DFT results

formula; space group; case; method; remark; log10 of the vacancies per host atom needed to trap half of the B (100 °C); log10 of the vacancies per host atom needed to trap half of the B (400 °C); log10 of the vacancies per host atom needed to trap half of the B (800 °C)
hexagonal Ti₂AlN; P6₃/mmc; B at a vacancy trap on the Ti sublattice; RPBE on rescaled r2SCAN geometries; not checked against measurements; -4.5; -3.2; -2.6
orthorhombic Mo₂C (dimolybdenum carbide); Pbcn; B at a vacancy trap on the C sublattice; PBEsol on rescaled r2SCAN geometries; not checked against measurements; -23.2; -13.0; -8.3
cubic AuAl₂ (purple plague); Fm3̄m; B at a vacancy trap on the Al sublattice; r2SCAN+rVV10 on rescaled r2SCAN geometries; "not checked against measurements; the lowest interstitial has a host atom off its site, which may take a high barrier to reach"; -30.8; -17.2; -10.8
tetragonal RuO₂ (ruthenium dioxide); P4₂/mnm; B at a vacancy trap on the O sublattice; RPBE on rescaled r2SCAN geometries; "not checked against measurements; run without spin, though r2SCAN would give the crystal moments"; -2.4; -1.7; -1.3